DFT results

Calculations on ScPS4 (P-1) with the Bethe-Salpeter equation (on r²SCAN's bands) yield a total oscillator strength of the first bright exciton of 0.18 per nm³, a height of the lowest singlet exciton above the lowest triplet of 78.2 meV, a best-polarised oscillator strength of the first bright exciton of 0.5 per nm³, a binding energy of the lowest singlet exciton by the Bethe-Salpeter equation of 0.463 eV and a height of the first bright exciton above the lowest singlet of 5 meV.